Simulation summary

Compound  Symmetry  Theory  Theoretical density [g cm⁻³]
tetragonal Ba4 O5  P4mm  PBEsol  5.80